Calculated properties

At the HSE06 level, intermetallic LaRu in P6₃/mmc shows a theoretical band gap of 0.0 eV.